Calculated properties

Mg4NiCu2 [#166], (0001)-oriented surface, 7.0 Å thick film by DFT-HSE06 -> calculated E_gap 0.00 eV
Sc5BiTe4 [#71] by DFT-HSE06 -> calculated E_gap 0.00 eV